First-principles data

CaHfBi$_2$ (C2/m)
functional: HSE06 hybrid DFT
density of states N(E) averaged over approximately E$_F$ ± 0.4 eV: 0.178 states/eV per atom

AlSiCN (P3m1), -0.8% uniaxial strain along [11-20]
functional: r2SCAN meta-GGA
energy difference ΔE with respect to the unstrained lattice: 0.949 meV per atom
uniaxial stress (tension positive): -3.531 GPa

Ti$_2$Tl (I4/mmm)
functional: HISS
average volume per atom: 18.2 Å³ per atom

YSc$_2$Ga$_3$N$_6$ (P$\bar{3}$m1), on the lattice of YSc2Al3N6
functional: r2SCAN meta-GGA
mean nearest-neighbour (NN) spacing: 2.162 angstrom
mean Ga-site bond distance (CN = 6): 2.130 angstrom